AgLi₂PSe₃S (space group Cm)
functional: r2SCAN meta-GGA
ε∞ (isotropic average): 5.670
n_avg (long-wavelength limit, mean over directions): 2.381